amorphous SiO$_{2}$ film surface with an areal OH density of 4.1/nm², reaction O-H* + Ru(tmm)(CO)3 → O-Ru(CO)3(tmm·H)* (Ru(tmm)(CO)3 = tricarbonyl(trimethylenemethane)ruthenium) at a full inhibitor layer of octylphosphonic acid (bound by OctPO3H2 + OH* → PC8H18O3* + H2O; 4.1 per nm²), less one molecule per cell,, 1.45 nm² supercell | r2SCAN+rVV10 (remark: an unconfirmed saddle; one patch of a glass that a learned potential made; the reference layer relaxed to a lower form; the slab has a lower form) | transition-state Bader charge of the reacting O atom -1.50 e | transition-state Bader charge of the reacting H atom 0.37 e | transition-state Bader charge of the reacting Ru atom 0.96 e | transition-state Bader charge of the reacting C atom -0.27 e
(0001) surface of wurtzite CoO bearing 5.7 bridging OH groups per square nanometre, representing cobalt native oxide, reaction O-H* + MoO2Cl2 → O-MoO2Cl* + HCl at a full inhibitor layer of butylphosphonic acid (bound by BuPO3H2 → PC4H10O3* + H*; 2.8 per nm²), 1.40 nm² supercell | r2SCAN+rVV10 (remark: an unconfirmed saddle; its electronic state is in doubt) | transition-state Bader charge of the reacting O atom -1.26 e | transition-state Bader charge of the reacting H atom 0.60 e | transition-state Bader charge of the reacting Mo atom 2.43 e | transition-state Bader charge of the reacting Cl atom -0.72 e
clean (0001) facet of Co, reaction C2H5O* + H2 → EtOH + H* at a full inhibitor layer of ethanol (bound by EtOH → C2H5O* + ½ H2; 5.4 per nm²), 1.47 nm² supercell | r2SCAN+rVV10 | transition-state Bader charge of the reacting O atom -1.15 e
amorphous Al$_{2}$O$_{3}$ film surface with an areal OH density of 7.2/nm², reaction Ru(acac)2(CO)2 → Ru(acac)2(CO)* + CO (Ru(acac)2(CO)2 = bis(acetylacetonato)dicarbonylruthenium), 2.22 nm² supercell | r2SCAN+rVV10 (remark: an unconfirmed saddle; one patch of a glass that a learned potential made; the slab has a lower form) | transition-state Bader charge of the reacting O atom -1.49 e | transition-state Bader charge of the reacting Ru atom 1.36 e | transition-state Bader charge of the reacting C atom 1.19 e
amorphous HfO$_{2}$ film surface with an areal OH density of 6.7/nm², reaction O-H* + InCp → O-In* + CpH (InCp = (cyclopentadienyl)indium) at a full inhibitor layer of (dimethylamino)trimethylsilane (bound by SiMe3(NMe2) + H* → SiC3H9* + C2H7N; 2.5 per nm²), 1.19 nm² supercell | r2SCAN+rVV10 (remark: one patch of a glass that a learned potential made) | transition-state Bader charge of the reacting O atom -1.32 e | transition-state Bader charge of the reacting H atom 0.45 e | transition-state Bader charge of the reacting In atom 0.79 e | transition-state Bader charge of the reacting C atom -0.20 e
TiN(111) capped by 1 ML O in the next-layer N positions, with one in three O bearing H, reaction C5H13O3Si* + H2 → C5H14O3Si + H* at a full inhibitor layer of trimethoxy(propyl)silane (bound by Si(nPr)(OMe)3 + H* → SiC5H13O2* + CH4O; 1.8 per nm²), 1.62 nm² supercell | r2SCAN+rVV10 | transition-state Bader charge of the reacting O atom -1.49 e
a-Si$_{2}$N$_{2}$O with NH$_{2}$, OH and NH surface densities of 1.7, 3.4 and 3.4 nm⁻², reaction O-H* + Hf(NMe2)4 → O-Hf(NMe2)3* + HNMe2 (Hf(NMe2)4 = tetrakis(dimethylamido)hafnium) at a full inhibitor layer of (dimethylamino)trimethylsilane (bound by SiMe3(NMe2) + H* → SiC3H9* + C2H7N; 2.5 per nm²), less one molecule per cell,, 1.18 nm² supercell | r2SCAN+rVV10 (remark: one patch of a glass that a learned potential made; the slab has a lower form) | transition-state Bader charge of the reacting O atom -1.52 e | transition-state Bader charge of the reacting H atom 0.58 e | transition-state Bader charge of the reacting Hf atom 2.45 e | transition-state Bader charge of the reacting N atom -1.26 e
amorphous Ta$_{2}$O$_{5}$ film surface with an areal OH density of 4.7/nm², reaction Ru(PhEt)(Et-chd) → RuC8H12* + C8H10* (and then C8H10 leaves to the gas; Ru(PhEt)(Et-chd) = (1-ethyl-1,4-cyclohexadiene)(ethylbenzene)ruthenium), 1.27 nm² supercell | r2SCAN+rVV10 (remark: crowded by its periodic images; one patch of a glass that a learned potential made; the saddle may be that of another motion; the slab has a lower form) | transition-state Bader charge of the reacting O atom -1.21 e | transition-state Bader charge of the reacting Ru atom 0.46 e